{"compound": "MgO/BeO superlattice (rock salt, (001) orientation)", "system": "4 and 2 cation planes in turn, stress-free, space group Pmn21, pseudocubic axes a ≤ b", "method": "PBEsol", "remark": "not checked against measurements; the rock-salt cell is probably only metastable", "lattice constant a [Å]": 4.266, "lattice constant b [Å]": 4.266, "lattice constant c [Å]": 3.789, "volume per formula unit [Å³]": 17.22, "largest deviation of a cell angle from 90° [degrees]": 2.1}